1. tetragonal Zr2CoGa8 (#123): r²SCAN DOS at the Fermi level 0.36 per eV per atom